Cd5OS4 [I-4m2], (100) surface, 6.1 Å film | DFT (r2SCAN) (remark: doubtful: the cells may differ in a second way, such as a distortion that only some of them made, so their differences needn't come from the stated change) | CBM depth below vacuum: 4.37 eV
SnGe2Se2Te [Cmc2_1, #36], (1 1 0)-oriented surface, 5.7 Å thick film | hybrid DFT (HSE06) | CBM depth below vacuum: 3.35 eV
rocksalt tin(II) telluride, (11-20)-oriented surface, 8.9 Å thick film | DFT-PBEsol | CBM depth below vacuum: 4.04 eV; vs expt.: SnTe (cubic, Fm-3m): electron affinity 4.5 eV (298 K)
Al3BNP3 [Cm, #8], (0 1 0)-oriented surface, 8.7 Å thick film | DFT-PBEsol | CBM depth below vacuum: 4.54 eV